[HSE06] TiAs2O7 (space group P21/c): E_form = -1.8 eV/atom
[r2SCAN] AlNaS2 (space group R-3m): theoretical density = 2.65 g cm⁻³, energy relative to the most stable decomposition products = 41 meV per atom, E_coh = 4.02 eV/atom
[r2SCAN] Tm3Sc2Ru2 (space group C2/c), (311) surface: surface energy γ = 1.3 J/m2
[RPBE] Y2TeSe (space group R3m), (01-12) surface: RPBE E_ads(N2, molecular) = -1.29 eV
[r2SCAN] Sc3Ti2Ge3 (space group P63/mcm): net magnetic moment μ = 0.3 Bohr magnetons per atom
[r2SCAN] Pt3Ni2Mn (space group Pmmm) (remark: the magnetic order is undecided): net magnetic moment μ = 1.1 Bohr magnetons per atom
[r2SCAN] Pt2EuSi2(103) surface (space group I4/mmm): adsorption energy of intact CH4 (r²SCAN) = -0.21 eV
[r2SCAN] Y2LiSbO6 (space group R3): volume = 13 Å³/atom
[r2SCAN] Au5Al6O12 (space group P-62m): G = 73 GPa, elastic modulus (E) = 192 GPa
[r2SCAN] TcVSi4(11-22) surface (space group P6422): electron work function = 4.5 eV
[r2SCAN] Zr8C7Te2 (space group P-3m1): net magnetic moment μ = 0.0 Bohr magnetons per atom
[r2SCAN] WReO6 (space group C2): net magnetic moment μ = 0.0 Bohr magnetons per atom
[r2SCAN] Pd25Hf5Te8 (space group I4/m): E_form = -0.6 eV/atom
[r²SCAN+rVV10] GaCuGeTe4 (space group I-4): net magnetic moment μ = 0.0 Bohr magnetons per atom
[a fit to the RPA's screening (on r²SCAN's bands)] LiGe6(BF4)N6F6 (space group P-3): range-separation parameter = 1.28 Å⁻¹
[r²SCAN+rVV10] Ti15S28 (space group P312): net magnetic moment μ = 0.0 Bohr magnetons per atom
[r2SCAN] PtGe2 (space group Fm-3m): net magnetic moment μ = 0.0 Bohr magnetons per atom
[r2SCAN] Ga4Ag5Te9 (space group C2): bulk modulus K = 46 GPa
[r²SCAN+U] WTeO6 (space group R-3): bulk modulus K = 82 GPa
[r2SCAN] Al34N36H6 (space group Cm): theoretical density = 3.13 g cm⁻³, energy relative to the most stable decomposition products = 22 meV per atom, E_coh = 5.53 eV/atom
[HSE06] CdInAlSnN4 (space group I-4): calculated minimum direct band gap = 1.52 eV, calculated band gap with SOC = 1.51 eV
[r2SCAN] Zr6ULi14N14 (space group P-3) (remark: the magnetic order is undecided): maximum local magnetic moment = 1.12 μ_B, magnetization = 0.00 T, energy by which FM order is favored over the best competing order = -4 meV per magnetic atom
[r²SCAN+rVV10] Hg6SiAs2Te2F6 (space group P3m1): volume = 25 Å³/atom
[r²SCAN+rVV10] NaBa4C12H8 (space group P3m1): theoretical density = 3.60 g cm⁻³, E_coh = 5.15 eV/atom, density of states at the Fermi level = 0.086 per eV per atom